## surface reaction NH$_3$_ads → NH$_2$_ads + H_ads on Ru(10$\bar{1}$5) with 8.9 × 10¹⁴ cm⁻² of preadsorbed NH, A = 1.35 nm²
r2SCAN+rVV10//rev-vdW-DF2 results
remark: not checked against measurements
reaction energy at infinite separation of the adsorbed species: -0.34 eV

## breakdown of CH$_2$CO already adsorbed on iridium (100) into CH$_2$* and CO*
r2SCAN+rVV10//rev-vdW-DF2 results
remark: not checked against measurements
reaction energy at infinite separation of the adsorbed species: -0.65 eV

## normal-density amorphous SiO$_2$ generated by bond switching, reaction Si-O + HCl → Si-Cl + H-O of one molecule with one Si-O bond, breaking one 1.64 Å bond, chosen for its low saddle-point energy, between an attacked Si with 4 O ligands and a leaving O linking 2 Si at an angle of 113°
r2SCAN on r2SCAN+rVV10 geometries results
remark: the same calculation in r2SCAN+rVV10 missed its lab check on reaction energies; the glass is a bond-switching model
overall reaction energy from the free gas molecule and guest-free glass to the product (negative if downhill): 0.61 eV

## elementary step CCHC* → CHC* + C* over Rh(211) in the presence of 19.7 preadsorbed O* per nm², A = 1.07 nm²
RPBE//rev-vdW-DF2 results
remark: not checked against measurements; the surface itself rearranges; the layer rearranges into a higher form than its reference, and a lower one may exist; an adsorbed state may be short-lived; may include a further rebuilding of the surface
reaction energy at infinite separation of the adsorbed species: 0.33 eV

## I elimination from SiIOC(CH$_3$)(CHC(CH$_3$)(O))* on Ni/Si-terminated NiSi(010), lattice axes ordered b < a < c, yielding SiOC(CH$_3$)(CHC(CH$_3$)(O))* + I*
optB88-vdW//rev-vdW-DF2 results
remark: not checked against measurements
reaction energy at infinite separation of the adsorbed species: 0.02 eV

## elimination of the cyclopentadienyl ligand from surface-bound Al(CH$_3$CH(CH$_2$)CH$_3$)2(cyclopentadienyl), leaving Al(CH$_3$CH(CH$_2$)CH$_3$)2* and cyclopentadienyl* on the Al-terminated (100) face of NiAl
rev-vdW-DF2 results
remark: this method puts whole depositions too far uphill; a bond is so stretched that an adsorbate may be little more than its pieces; an adsorbate's ring lies on the surface, and has nearly left its metal
reaction energy at infinite separation of the adsorbed species: -0.66 eV

## dissociation step *Al(CH$_3$)$_2$F → *Al(CH$_3$)F + *CH$_3$ on the (110) facet of RuAl terminated by both Al and Ru
RPBE//rev-vdW-DF2 results
remark: this method puts whole depositions too far uphill
reaction energy at infinite separation of the adsorbed species: -0.04 eV

## AlH(CH$_3$)Cl* dissociating to Al(CH$_3$)Cl* + H* on Al/Cu-terminated θ-CuAl$_2$(101)
r2SCAN+rVV10//rev-vdW-DF2 results
remark: this method puts whole depositions too far uphill
reaction energy at infinite separation of the adsorbed species: -0.27 eV